Calculated properties

According to PBEsol, neutral V_Mg in MgZr3C2 [P63/mmc, #194] (cell size N_atoms = 36) has a DOS within ~0.4 eV of E_F of 0.545 states/eV per atom. According to r²SCAN, Zn_Ge in V6GeSb [Pm-3, #200] (1 in every 4 substituted) has a DOS within ~0.4 eV of E_F of 1.136 states/eV per atom. According to PBEsol, Al_Zn in PdAgZnIn [F-43m, #216] (1 in every 8 substituted) has a DOS within ~0.4 eV of E_F of 0.294 states/eV per atom. According to r²SCAN, ω-tantalum metal has a DOS within ~0.4 eV of E_F of 0.944 states/eV per atom. At the TM level, Ta4BiS7 [Cm, #8] (intermediate pair configuration) shows a DOS within ~0.4 eV of E_F of 0.492 states/eV per atom. According to r²SCAN, Na_Sn in IrSn [P-3m1, #164] (1 in every 18 substituted) has a DOS within ~0.4 eV of E_F of 0.404 states/eV per atom. According to MS1, Nb4Mo3Ru [Pmmm, #47] has a DOS within ~0.4 eV of E_F of 0.571 states/eV per atom. At the PBEsol level, neutral V_Cr (site 1 of 2) in Cr5MnSi2 [P-4m2, #115] (cell size N_atoms = 32) shows a DOS within ~0.4 eV of E_F of 0.769 states/eV per atom, a spin polarization near the Fermi level of -0.25 %, a total magnetic moment per cell of 0.348 μB and a largest local magnetic moment (spin contribution) of 0.189 μB. At the HSE06 level, Zn_Pd in Pd4NiAlP [P4/mmm, #123] (1 in every 16 substituted) shows a DOS within ~0.4 eV of E_F of 0.228 states/eV per atom. At the vdW-DF2 level, Au_Cu (site 5 of 5) in NiCu8Al3 [C2, #5] (1 in every 32 substituted) shows a DOS within ~0.4 eV of E_F of 0.338 states/eV per atom. At the HSE06 level, Ag_Au in Au3In4 [I-43d, #220] (1 in every 12 substituted) (remark: doubtful) shows a DOS within ~0.4 eV of E_F of 0.246 states/eV per atom. According to LDA, CaRh2GeP [I4mm, #107] has a DOS within ~0.4 eV of E_F of 0.511 states/eV per atom. According to PBEsol, neutral O_i in Ti3Cu2O [P4132, #213] (cell size N_atoms = 24) has a DOS within ~0.4 eV of E_F of 0.826 states/eV per atom. At the PBEsol level, Pt_Rh (site 3 of 3) in Ru5Rh3Co4 [P3m1, #156] (Pt doping level: 16.7%) shows a DOS within ~0.4 eV of E_F of 1.064 states/eV per atom, a spin polarization near the Fermi level of -10.85 %, a total magnetic moment per cell of 11.99 μB and a largest local magnetic moment (spin contribution) of 1.796 μB. At the r²SCAN level, AgPd7 [C2/m] shows a DOS within ~0.4 eV of E_F of 1.468 states/eV per atom and a ΔE_mix vs. P63/mmc Ag and P63/mmc Pd of -20.40 meV/atom. According to HSE06, Ni_Cu in AgCuIn4 [Fmmm, #69] (1 in every 4 substituted) has a DOS within ~0.4 eV of E_F of 0.334 states/eV per atom.